Computed values

[GGA-PBEsol] CaPdF6 (Fm-3m), +1% biaxial strain in the (111) plane: total (electronic + ionic) dielectric constant = 4.9
[GGA-PBEsol] InGa6P7 (R3m), at 6 GPa (remark: doubtful): total (electronic + ionic) dielectric constant = 12.2
[GGA-PBEsol] K4ZnSb2 (R-3m) (remark: doubtful): total (electronic + ionic) dielectric constant = 8.6
[r²SCAN] Al2NP (P-4m2): total (electronic + ionic) dielectric constant = 10.8
[GGA-PBEsol] ZnAlSbTe (R3m), +2% uniaxial deformation along [1-100], cell otherwise fixed (remark: doubtful): total (electronic + ionic) dielectric constant = 12.8
[SOGGA] Sr2H3Br (P-3m1): total (electronic + ionic) dielectric constant = 10.7
[GGA-PBEsol] SeO2 (P212121): total (electronic + ionic) dielectric constant = 13.6
[r2SCAN+D3(BJ)-ATM] SrGa4O7 (C2/c): total (electronic + ionic) dielectric constant = 9.6
[r²SCAN] SrInO6I (P312): total (electronic + ionic) dielectric constant = 8.8
[GGA-PBEsol] CaTiO3 (R-3): total (electronic + ionic) dielectric constant = 19.1; vs experiment: CaTiO3 (perovskite, Pnma): static permittivity 160 (ceramic, 298 K)
[GGA-PBEsol] Cu3VSe3Te (R3m) (remark: doubtful): total (electronic + ionic) dielectric constant = 10.3
[GGA-PBEsol] CsClF6 (R-3): total (electronic + ionic) dielectric constant = 9.1
[GGA-PBEsol] InGaAl4P2As4 (Cm): total (electronic + ionic) dielectric constant = 12.4
[r²SCAN] Ca4HfGe3O12 (P-1): total (electronic + ionic) dielectric constant = 21.5
[GGA-PBEsol] ordered AlP0.75As0.25 (Amm2): total (electronic + ionic) dielectric constant = 10.8
[GGA-PBEsol] ordered Ga0.25Al0.75P0.5Sb0.5 (P-4m2), +1% uniaxial strain parallel to [001] (remark: doubtful): total (electronic + ionic) dielectric constant = 13.4
[GGA-PBEsol] RbSbCl3F (P1): total (electronic + ionic) dielectric constant = 8.6
[GGA-PBEsol] ordered Cd0.5Hg0.25Zn0.25S (Pmm2) (remark: doubtful): total (electronic + ionic) dielectric constant = 12.1
[GGA-PBEsol] YHfNbO6 (P-31c): total (electronic + ionic) dielectric constant = 29.5
[GGA-PBEsol] ordered La3CuSi0.5Ge0.5Se7 (P3): total (electronic + ionic) dielectric constant = 16.4
[r²SCAN] ordered Rb0.5K0.5AsF4 (C2): total (electronic + ionic) dielectric constant = 6.1
[GGA-PBEsol] Ag2TiF6 (P-31m): total (electronic + ionic) dielectric constant = 10.5
[GGA-PBEsol] zircon-type LuVO4 (I41/amd), at 6 GPa: total (electronic + ionic) dielectric constant = 11.0
[r²SCAN] SnPbCl4 (P-1): total (electronic + ionic) dielectric constant = 24.8